First-principles data

Calculations on Bi3AsS6 (space group R3m) with r²SCAN+D3(BJ) yield a formation energy of -0.36 eV/atom. Calculations on tetragonal Mg1 Pd2 Pt1 (space group P4/mmm) with PBEsol yield an elastic Debye temperature of 304.6 K. Calculations on cubic Au1 F6 K2 Na1 (space group Fm-3m) with r2SCAN (remark: doubtful: a missing or small moment may come from starting with too little spin, or none) yield a density of states within about 0.2 eV of the Fermi level of 0.912 states/eV per atom. With r2SCAN, we obtain for trigonal As2 Co2 Ta1 (space group P-3m1) (remark: without LO-TO splitting) a highest zone-center phonon of 316 cm-1. With PBEsol, we obtain for monoclinic Ag1 La2 Rh2 (space group P2/m) (biaxially strained by +2.4% in the (001) plane) (remark: doubtful: it relaxed to a cell whose proportions differ from the given one's by over 8%) a volume of 23.4 Å³/atom. Calculations on tetragonal Cd1 P4 Sn2 Sr1 (space group I-4) with PBEsol yield a bulk modulus of 46 GPa. With LDA, we obtain for B2 YZn (space group Pm-3m) (P = 1 GPa) a density of states within about 0.2 eV of the Fermi level of 1.182 states/eV per atom and a mean Fermi velocity of 2.714 10⁵ m/s. Calculations on tetragonal Pd1 Ti5 (space group P4/mmm) with PBEsol yield a lowest optical phonon at the zone centre (negative if imaginary) of 89.86 cm⁻¹. Calculations on orthorhombic Al2 Ir1 Pt1 (space group Cmme) with r2SCAN yield a resistivity at 300 K of 26.5 μΩ cm. Calculations on Mn2Co (space group P-3m1) with PBEsol (remark: doubtful; without LO-TO splitting) yield a highest zone-center phonon of 290 cm-1. With r²SCAN+D3(BJ), we obtain for AgAuS (space group P21/m) (-2% biaxial strain in the (100) plane) a volume of 21.6 Å³/atom. With PBEsol, we obtain for cubic Na8 O1 Se3 (space group Pm-3m) (remark: doubtful: the cell and its end members may not have kept one structure) an energy of mixing from Na2Se and Na2O in the Fm-3m structure of 67.18 meV/atom.